Sr2ZrRuO6 (space group I4/m, #87), biaxially strained by -3% in the (001) plane by r2SCAN meta-GGA -> out-of-plane strain normal to (001) 2.065 %